[PBE] SrPd2As2 (space group I4/mmm, no. 139) (remark: doubtful: the k-mesh, or the interpolation on it, may be too coarse): density of states within about 0.2 eV of the Fermi energy = 0.392 states/eV per atom
[PBEsol] ordered Hf0.5Zr0.5Se2 (space group Cmmm, no. 65), with the lattice vectors of HfTiSe4: density of states within about 0.2 eV of the Fermi energy = 0.106 states/eV per atom